DFT results

According to transition-state theory on rev-vdW-DF2//r2SCAN+rVV10, the reaction O-H* + O-AlMe(OiPr)* → (O)2Al(OiPr)* + CH4 (later ligand exchange; following O-H* + AlMe2(OiPr) → O-AlMe(OiPr)* + CH4; the grafted Al is bonded to one O and one OH of the surface) on a-SiO2 with 4.1 OH/nm² (surface supercell of 1.45 nm²) (remark: r2SCAN+rVV10 missed its lab check on barriers; a higher saddle may lie on the way; one patch of a glass that a learned potential made) has a common logarithm of the reaction rate constant over the barrier (s⁻¹) at T = 100 °C of 0.7, a common logarithm of the reaction rate constant over the barrier (s⁻¹) at T = 200 °C of 3.2, a common logarithm of the reaction rate constant over the barrier (s⁻¹) at T = 300 °C of 4.7 and a common logarithm of the reaction rate constant over the barrier (s⁻¹) at T = 400 °C of 5.9.
According to transition-state theory on r2SCAN+rVV10, the reaction SiH2CH3* → SiH* + CH4(g) (elimination from an adsorbed fragment; the group's CH3 leaves with one of its own H atoms) at two bonded surface atoms (Si-SiH2CH3 and Si-H) on H/Si(110) surface, H-covered everywhere but the reaction site (surface supercell of 1.25 nm²) (remark: not checked against measurements) has a log k (base 10, s⁻¹) relative to the beginning of the reaction pathway, T = 400 °C of -6.7, a log k (base 10, s⁻¹) relative to the beginning of the reaction pathway, T = 600 °C of -2.0, a log k (base 10, s⁻¹) relative to the beginning of the reaction pathway, T = 800 °C of 0.9 and a log k (base 10, s⁻¹) relative to the beginning of the reaction pathway, T = 1000 °C of 2.9.
At the transition-state theory on rev-vdW-DF2//r2SCAN+rVV10 level, the etch step (*Ge)2(*SiH)GeH + HF(g) + HF(g) → (*Ge)2(*SiH)GeF + HF(g) + H2(g) (HF replacing H, with a second HF as the proton's relay) on Si0.5Ge0.5(100) 2×1 with a single H bonded to each dimer atom (cell area 1.22 nm²) (remark: r2SCAN+rVV10 missed its lab check on barriers; one random arrangement of the alloy) shows a log10 of the rate constant (s⁻¹) from the adsorbed state at 25 °C of -1.4, a log10 of the rate constant (s⁻¹) from the adsorbed state at 250 °C of 4.1 and a log10 of the rate constant (s⁻¹) from the adsorbed state at 600 °C of 7.0.
At the transition-state theory on HSE06-D3(BJ)//r2SCAN+rVV10 level, the reaction CH3* + H* → CH2* + H2(g) (elimination from an adsorbed fragment; the group's H leaves with the other site's H, and its C atom bonds to that site) at an atom of a step's edge and a top atom bonded to it (C-CH3 and Si-H) on stepped 4H-SiC(0001) surface with bilayer steps, H-terminated except at the reaction site (surface supercell of 2.62 nm²) (remark: not checked against measurements) shows a common logarithm of the reaction rate constant over the barrier (s⁻¹) at T = 1100 °C of 0.6, a common logarithm of the reaction rate constant over the barrier (s⁻¹) at T = 1350 °C of 2.5 and a common logarithm of the reaction rate constant over the barrier (s⁻¹) at T = 1600 °C of 4.0.